[r²SCAN] ordered Mg0.25Zn0.75Pd (P4/mmm): ΔHf = -0.63 eV/atom
[HSE06] BaPbCl4 (P4/mmm): ΔHf = -1.98 eV/atom
[HSE06+D3(BJ)] SnPtS2Te2 (P3m1): ΔHf = -0.48 eV/atom
[HSE06] BaW2O6 (P-31m) (remark: doubtful: it includes the strain energy of another functional's geometry): ΔHf = -2.22 eV/atom